Compound, Symmetry, Theory, Result
Pt2AsTe, "R3m, rhombohedral", r2SCAN+rVV10, worst-axis ρ0λ 21.5 ×10⁻¹⁶ Ω m²
Pt2Ru3, "C2/m, monoclinic", DFT-r2SCAN, density of electronic states at εF 1.07 per eV per atom